We ran rev-vdW-DF2 on a P-stacked heterobilayer of GaSe-structured InS over ZrSe2 with the AbC BccB stacking sequence (bottom-up stacking notation, uppercase anions, strained into a commensurate 1×1 cell) (remark: not checked against measurements) and found that its computed E_gap is 0.57 eV.
We ran HSE06 on Al on the Zr site paired with Al on the Zr site in baddeleyite (ZrO2) (charge -1, spin 1/2, about C1 symmetry, nucleus: O with 1 Al at 1.96 Å and 2 Zr at 2.02 to 2.04 Å, 2.54 Å from the atom with the most spin) (remark: this charge is never the stable one) and found that its ¹⁷O hyperfine coupling (Axx + Ayy + Azz)/3 is -6.33 MHz, its anisotropic part b of the ¹⁷O hyperfine interaction (A∥ = a_iso + 2b) is -5.85 MHz, its ¹⁷O quadrupolar coupling constant CQ is -0.72 MHz, its quadrupole asymmetry parameter is 0.41, its spin density integrated over the atom's Voronoi cell is 0.031 electrons and its s contribution to the site's PAW-sphere spin magnetisation is 0.001 electrons.
When the reaction Br* + H* → HBr(g) (recombinative desorption) at the two atoms of the upper terrace's last dimer (Si-Br and Ge-H) on otherwise uncovered (2×1) Si(001) with SB steps in the rebonded configuration (surface supercell of 4.73 nm²) is calculated with rev-vdW-DF2//r²SCAN+rVV10 (remark: r2SCAN+rVV10 missed its lab check on barriers; a structure isn't fully relaxed; no saddle was found; other bonds change too; the steps were kept buckled, though a level form with spins is lower in some methods), the forward activation energy is 2.13 eV and the overall barrier height, largest energy difference between any state and a later, higher one, counting desorption is 2.13 eV.
When the reaction of BBr3 with Si2Cl6 to form BBr2SiCl3 and SiBrCl3 in the gas phase is calculated with ωB97M-V//ωB97X-D3(BJ), the ratio of the Eckart tunneling-corrected to the uncorrected rate constant for the highest TS at 100 °C is 1, the ratio of the Eckart tunneling-corrected to the uncorrected rate constant for the highest TS at 200 °C is 1, the ratio of the Eckart tunneling-corrected to the uncorrected rate constant for the highest TS at 300 °C is 1 and the ratio of the Eckart tunneling-corrected to the uncorrected rate constant for the highest TS at 400 °C is 1.
We ran HSE06 on a V_N–2H complex near the Al2SiO5/GaN(0001) interface (interface 1 (Al2SiO5 on Ga-polar GaN(0001)), 1.5 Å into the GaN) (remark: one site in one model; the defect moves or rebonds away from this site; includes a wider rearrangement of the stack; not checked against measurements) and found that its binding energy (positive if bound) relative to 2 separate atoms of interstitial H 5.1 Å into the GaN (Fermi level at mid-gap of GaN) is 0.75 eV.
We ran r²SCAN-D4//rev-vdW-DF2 on solid Ir(thd)3 (hypothetical molecular solid isotypic with the scandium analogue, ordered approximant of a disordered crystal, C2/c, Z(primitive) = 4) (remark: the same calculation in rev-vdW-DF2 missed its lab check on differences between like compounds) and found that its static sublimation energy without vibrational contributions is 122.7 kJ/mol, its Δ_subH at 298 K (approximated by static Δ_subE − 2RT) is 117.8 kJ/mol and its static sublimation energy (D4 dispersion term only) is 107.0 kJ/mol.
When the reaction Ru(chd)(CO)3* → Ru(cyclo[CH2CHCHCHCHCH])(CO)3* + H* on Ru(10-15) precovered with 5.9 O per nm² (1.69 nm² cell, chd: 1,3-cyclohexadiene) is calculated with rev-vdW-DF2 (remark: this method missed its lab check on clean surfaces' barriers; the layer rearranges into a higher form than its reference, and a lower one may exist; the search may have missed a lower arrangement of the layer; the clean surface was searched harder than the layer; it binds differently on the clean surface), the ETS(covered) − ETS(clean), both relative to the gas phase is 1.94 eV.
We ran r²SCAN on r²SCAN+rVV10 geometries on a surface Hf atom (bonded to 6 O, and to C of the adsorbate; 1.2 Å below the adsorbate-free surface's top heavy atom) beside intact adsorbed HfCp(NMe2)3 on hydroxylated monoclinic HfO2(001), with 7.6 bridging OH per nm² (coverage 0.95 per nm²) (remark: partly dissociated, with a bond stretched by over 18%; at best metastable, as a reacted form is lower) and found that its ground-state Bader charge of Hf is 2.60 e and its Bader charge of Hf with the core hole (hole charge included) is 2.71 e.
When interstitial H in amorphous SnO2 (156-atom sample no. 5) is calculated with HISS + transition-state theory with r²SCAN prefactors (remark: a learned potential made the glass; the activation energy is too high, to judge by measurements on In-Ga-Zn oxides), the activation energy Ea for diffusion of the defect with charge +1 between 100 and 400 °C is 1.21 eV and the lg(D0 / cm² s⁻¹), charge state +1, Arrhenius fit over 100–400 °C is -1.2.
When a surface O atom (bonded to H and Al, and to Al of the adsorbate; donating an H bond to O; 0.2 Å above the adsorbate-free surface's top heavy atom) beside the adsorbed product of the step O-AlMe2* + O → O-AlMe(CH2)* + OH (earlier: AlMe3 monomer binds at O-H and loses Me as CH4) on hydroxylated α-Al2O3(0001) surface with 15.3 bridging OH groups per nm² (adsorption density 0.73 nm⁻²) is calculated with r²SCAN on r²SCAN+rVV10 geometries (remark: the product may have lower forms), the ground-state Bader charge of O is -1.56 e and the Bader charge of O with the core hole (hole charge included) is -0.96 e.
We ran rev-vdW-DF2 on a substitutional hydrogen impurity on a host site 2.2 Å below the stepped (211) face of rhodium (vacancy formation included, H at the side of the vacancy) (remark: this method missed its lab check on pure metals) and found that its substitutional energy of H in place of Rh (H from ½ H2 gas, Rh to bulk Rh) is 1.00 eV and its solute segregation energy (zero at the corresponding site 4.5 Å deep, negative where this site is more stable) is -0.84 eV.
When an O atom (bonded to 1 In and 2 Ga; 3.87 Å from the defect) at interstitial H (charge -1; as a hydroxyl; nearest metals Ga at 2.3 Å, Ga at 2.4 Å, Ga at 2.6 Å, Ga at 3.0 Å and In at 3.3 Å) in amorphous In-Ga-O with In:Ga = 1:2 is calculated with LAK on r²SCAN geometries (remark: such values missed their lab check; a learned potential made the glass; metals trap two of the electrons, and in HSE06 such forms are almost never as stable as charge +1), the oxygen-17 quadrupolar coupling C_Q is 4.16 MHz.
We ran HSE06 on r²SCAN geometries on a Zn atom (neighbours O at 1.91, 1.93 and 2.02 Å; H at 1.82 Å; nearest metal Zn at 3.00 Å; 1.82 Å from the defect) at interstitial H (charge -1; as H on metal; nearest metals Zn at 1.8 Å, In at 2.0 Å, Zn at 2.0 Å, Ga at 3.1 Å and Zn at 3.6 Å) in amorphous In-Ga-Zn oxide (In:Ga:Zn = 1:3:2) (remark: such values missed their lab check; a learned potential made the glass; usually not the lowest form at this charge; includes a lasting rearrangement of the glass) and found that its C_Q(⁶⁷Zn) is 22.1 MHz and its η (EFG) is 0.68.
We ran HSE06-D3(BJ)//r²SCAN+rVV10 on the reaction O-H* + ZrCp(NMe2)3 → O-Zr(C5H5)(NMe2)2* + HNMe2 (first ligand exchange) on (010)-oriented β-Ga2O3 with a hydroxylated surface, 5.8 terminal and 5.8 bridge-bonded OH per nm² (surface supercell of 1.37 nm²) (remark: not checked against measurements) and found that its E_ads of the unreacted molecule (negative = bound) is -1.28 eV, its overall reaction energy, from separated reactants to separated products is -1.56 eV, its reaction energy at the most stable site found, from separated reactants to separated products is -1.98 eV, its pre-desorption reaction energy, from separated reactants to adsorbed products is -1.66 eV and its energy needed to release the adsorbed product into the gas phase is 0.10 eV.
We ran r²SCAN+rVV10 with HSE06 band edges on a Ti interstitial defect in CdMg3Te4 in P-43m (ordered alloy, at the chemical-potential limit that minimizes the defect formation energy, μ_Ti = -0.69 eV referenced to the element) (remark: a lower state may be missing; the defect may not keep this charge in a larger cell; an unsure finite-size correction; not checked against measurements) and found that its energy of formation for net charge +4 with the electron chemical potential at the VBM is -0.84 eV.
We ran PW6B95-D3(BJ)//ωB97X-D3(BJ) on the pre-reactive complex for the protonolysis reaction Hf(CH3O)Cl3 + CH3OH → Hf(CH3O)2Cl2 + HCl in the gas phase (S = 0) (remark: not checked against measurements) and found that its enthalpy relative to the separated reactants at 298 K is -77.1 kJ/mol.
We ran rev-vdW-DF2 on the band of the torsion of OH bonded to Ta (the lower in wavenumber of 2 such; one mode per cell) at the reacting site before the step Ta-O-H* + HfCl4 → Ta-O-HfCl3* + HCl (earlier: TaCl5 binds at O-H and loses Cl as HCl, then H2O replaces the grafted group's Cl with OH, releasing HCl (four times)) on SiO2(101) (α-cristobalite, 4.9 single silanols/nm²) (simulation cell of 1.6 nm²) (remark: not checked against measurements; less sure, as it couples to atoms that were held) and found that its absolute IR intensity A per cell (E-field perpendicular to the surface) is 89 km/mol.
We ran HSE06 on interstitial hydrogen near the 4H-SiC(11-20)/SiO2 interface (on the a-SiO2 side, 4.3 Å from interface 1, bonds: 1 O at charge +1, 1 Si at charge -1) (remark: one site in one model; its rebonding leaves an atom further out short of a bond; the H stays a proton, with its electrons on the stack's own atoms; not converged with the cell's size; this method missed its lab check) and found that its Hubbard U of the defect level, U_eff, with q = 0 as the middle charge state is -0.57 eV.
We ran HSE06 on interstitial H near the pseudomorphic Al0.25Ga0.75As/GaAs(001) interface (2.8 Å into the Al0.25Ga0.75As from interface 1, bonded to 1 As + 1 Ga at charge +1, bonded to 1 Al at charge -1) (remark: one site in one model; a metastable level; its depth differs with its charge; this method missed its lab check) and found that its ε(+1/0) − E_VBM, GaAs is 1.21 eV, its conduction band minimum of GaAs minus the (+1/0) charge transition level is 0.04 eV, its ε(+1/0) − E_VBM, Al0.25Ga0.75As is 1.35 eV and its conduction band minimum of Al0.25Ga0.75As minus the (+1/0) charge transition level is 0.23 eV.
When the reaction of [Ru(OH)4(H2O)2] with C2H4O2 in water to give [Ru(C2H3O2)(OH)3(H2O)2] and H2O (ligand, in any protonation state: acetate) is calculated with ωB97M-V/C-PCM//B3LYP-D4 with no outer waters (remark: not checked against measurements, and ωB97M-V/SMD's mean absolute error on binding constants is 9.3 log units), the log K at 25 °C is 5.9.
We ran r2SCAN on Ar trapped at a vacancy of Ti in TiAlN2 in I41/amd (Ar next to 6 N and 7 Ti and 5 Al, one Al atom moved from its own site to a site of Ti) and found that its nearest Ar–N separation is 2.33 Å, its nearest Ar–Ti separation is 2.68 Å, its nearest Ar–Al separation is 2.88 Å and its off-centre distance of argon from the closest ideal aluminum site (vacated) is 0.12 Å.
When an O atom (bonded to 1 In, 1 Ga and 1 Zn; to 2 In, 1 Ga and 1 Zn without the defect; 2.18 Å from the defect) at interstitial H (charge +1; as a hydroxyl; nearest metals In at 2.5 Å, In at 2.7 Å, In at 2.8 Å, Zn at 2.9 Å and Zn at 3.1 Å) in amorphous InGaZnO_x (In/Ga/Zn molar ratio 2/1/3) is calculated with HSE06 on r²SCAN geometries (remark: such values missed their lab check; a learned potential made the glass), the oxygen-17 quadrupolar coupling C_Q is 4.49 MHz.
When the ligand transfer F* + MoO2Cl2 → Cl* + MoO2FCl, which hands Cl to a top Zn atom (originally bonded to 4 F and 1 O) on fluorinated wurtzite ZnO(10-10), with 11.9 F per nm² (1.34 nm² cell) is calculated with RPBE//r²SCAN+rVV10 (remark: r2SCAN+rVV10 missed its lab check on barriers; a lower path may exist; a more strongly bound state lies off this path; includes a rearrangement after desorption; other bonds change too; the surface is metastable, as it has a lower form), the maximum energy climb along the path through desorption, from any state to a later one is 0.83 eV.
We ran r2SCAN on the 78 O atoms in amorphous Ga-Zn-O with Ga:Zn = 1:5 (melt-quench model no. 7, without defects) (remark: such values missed their lab check; a learned potential made the glass) and found that its mean abs(C_Q) of O-17 over all sites is 3.06 MHz, its magnitude of the ¹⁷O quadrupole coupling constant C_Q averaged over the 23 atoms with 3 metal nearest neighbors is 4.31 MHz, its magnitude of the ¹⁷O quadrupole coupling constant C_Q averaged over the 52 atoms with 4 metal nearest neighbors is 2.53 MHz and its magnitude of the ¹⁷O quadrupole coupling constant C_Q averaged over the 3 atoms with 5 metal nearest neighbors is 2.62 MHz.
When a Zn atom (bonded to 4 O at 1.90 to 2.00 Å) in amorphous In-Zn-O with In:Zn = 1:2 (melt-quench model no. 6, without defects) is calculated with r2SCAN (remark: such values missed their lab check; a learned potential made the glass), the C_Q(⁶⁷Zn) is 24.8 MHz and the η (EFG) is 0.48.
When initially clean rutile GeO2(110) with 2.8 O atoms per nm² each replaced by 2 F atoms (cell area 1.07 nm²) is calculated with r²SCAN+rVV10 (remark: from a provisional projection; sensitive to the slab's thickness), the mean ICOHP per F–Ge bond, added F with 2 Ge neighbours is -4.49 eV and the mean F-Ge bond order (ICOBI) for added F bonded to 2 Ge is 0.37.
We ran r2SCAN on vacancy-mediated migration of Be in AlMo3 in Pm-3n (from substitutional Be on the Mo sublattice plus an Mo vacancy, the most stable pair having Be on an Al site) (remark: this method missed its lab check; an upper bound) and found that its Q at fixed vacancy concentration is 2.05 eV.
When Si on La's site next to interstitial H in hexagonal La2O3 in P-3m1 (charge -2, atom: Si with 3 O at 1.71 to 1.81 Å and 1 La at 3.22 Å, part of the defect) is calculated with HSE06 ΔSCF on r²SCAN geometries (remark: such values missed their lab check; the frozen core may make Si's shifts 10 to 20% too large), the Si 2p BE shift referenced to the silicon-on-lanthanum defect with charge +1 is -1.74 eV.
When AlH(CH3)I on the θ-CuAl2(101) surface terminated by Al and Cu is calculated with RPBE//rev-vdW-DF2 (remark: the same calculation in rev-vdW-DF2 missed its lab check), the E_ads (negative if bound) is -0.90 eV and the formation energy taking Al(s), CH4(g), HI(g) and H2(g) as the reference states is -0.80 eV.
When the exit-channel complex of the gas-phase ReCl5 + CH3 → ReCl4 + CH3Cl abstraction (quartet PES) is calculated with PBE0-D3(BJ)//ωB97X-D3(BJ) (remark: not checked against measurements; strong spin-orbit coupling is left out), the enthalpy relative to the separated reactants at 298 K is -145.2 kJ/mol.
We ran optB88-vdW//rev-vdW-DF2 on the decomposition of MoOBr2* to MoOBr* + Br* over silicon-terminated Mo3Si(110) with preadsorbed oxygen (11.8 atoms/nm²) (A = 1.35 nm²) (remark: the same calculation in rev-vdW-DF2 missed its lab check on clean surfaces' barriers; the layer has a lower arrangement that the search missed; the saddle has no imaginary mode on a rigid slab; the surface itself rearranges; the layer rearranges into a higher form than its reference, and a lower one may exist) and found that its ETS(covered) − ETS(clean), both relative to the gas phase is 1.46 eV.
We ran rev-vdW-DF2//r²SCAN+rVV10 on the reaction Zr(dmae)3* + F* → ZrF(dmae)3(g) (dmae = 2-dimethylaminoethoxide) at the added Zr atom (originally bonded to 6 F) on β-ZrF4(100) decorated with a single ZrF4 unit (cell area 1.54 nm²) (remark: not checked against measurements) and found that its etch product desorption energy is 3.04 eV.